Computed values

At the RPBE level, Zr segregated to the coincidence interface between Cu(111) and Ru(0001) (one solute atom per 0.72 nm², matched at 13:12 surface cells, rotated by 16.1°, Ru strained by -2.7% and -2.7%) (remark: the same calculation in r2SCAN missed its lab check; an idealized interface, with no sites tried inside the Ru; the conductor would break within itself first) shows a Rice-Wang change in cleavage work per impurity atom (negative when embrittling), impurity left on the Ru side of the cleaved interface of 0.38 eV.
At the r2SCAN+rVV10 level, the reaction N-H* + HfCl4 → N-HfCl3* + HCl at a full inhibitor layer of benzotriazole (bound by benzotriazole + NH2* → C6H4N3* + NH3; 3.4 per nm²), less one molecule per cell, on amorphous Si3N4 with 4.3 NH2 and 4.3 NH per nm² (1.16 nm² cell) (remark: not checked against measurements; from a constrained structure, not a true saddle; its edge-sharing tetrahedra may be unusually reactive; one patch of a glass that a learned potential made; the slab has a lower form) shows a TS energy relative to separated reactants of -0.08 eV, an activation energy from the adsorbed state of 1.22 eV and a ΔE‡ shift of the TS level by the inhibitor (inhibited − uninhibited, best site on each) of 1.21 eV.
According to r2SCAN + T-matrix and Boltzmann transport, a P atom occupying an O lattice site (P_O) in beta-gallium(III) oxide (C2/m) (threefold (two tetrahedral Ga neighbors) O site, charge -1, P relaxed off the site, no free-carrier scattering, 1e20 defects/cm³, averaged over directions) (remark: this method missed its lab check on dopants that give free carriers; the defect's scattering is probably a little low; probably a little high, from the phonon mesh) has a lattice thermal conductivity reduction at 300 K of 24 % and an added lattice thermal resistivity Δ(1/κL) at 300 K of 17 m K/kW.
According to rev-vdW-DF2, a single N impurity on a lattice site in the uppermost plane of the stepped (211) surface of Ir (N relaxes off the site) has a height of the nitrogen atom over the uppermost atoms of the pristine surface of 0.85 angstrom, an off-center displacement of N of 2.19 angstrom, a N–Ir nearest-neighbour distance of 1.85 angstrom, a N Bader charge of -0.62 e and a Δr_max (host atoms) of 0.16 angstrom.
According to r2SCAN+rVV10, a single CH4 molecule on suspended single-layer h-BN containing a one-ring, six-atom vacancy with 6 singly H-terminated edge atoms (at the transition state for passing through) (remark: within the noise) has a magnitude of the imaginary frequency along the path for a fixed sheet of 94 cm^-1.
According to PBE0-D3(BJ)//ωB97X-D3(BJ), the reaction of RhF6 with HI to form RhF5I and HF in the gas phase (remark: the same calculation in ωB97M-V missed its lab check on activation energies) has a transition-state enthalpy at 298 K (relative to the separated reactants, quartet path, step 2 of 2) of -120.5 kJ/mol.
At the DFT-PBEsol level, Zr2Be17 (R-3m) (r2SCAN structure) shows a resistivity–mean free path product for transport along a, constant-λ approximation of 18.7 ×10⁻¹⁶ Ω m², a ρλ along the c axis at constant λ of 17.5 ×10⁻¹⁶ Ω m² and a ρλ (constant λ, from direction-averaged σ) of 18.3 ×10⁻¹⁶ Ω m².
At the DFT-PBEsol level, yttrium-doped HfO2 in the polar Pca2_1 phase, Y on 12.5% of cation sites with compensating V_O on 3.12% of O sites ((111) film at +2% biaxial strain, one quasi-random Hf28Y4O62 cell, single domain, axis 1 the long one and 3 along the polarization as counted from fluorite) (remark: not checked against measurements) shows a second-order elastic constant C11 of 260 GPa, a second-order elastic constant C22 of 353 GPa, a second-order elastic constant C33 of 360 GPa, a second-order elastic constant C23 of 115 GPa, a second-order elastic constant C13 of 79 GPa and a second-order elastic constant C12 of 106 GPa.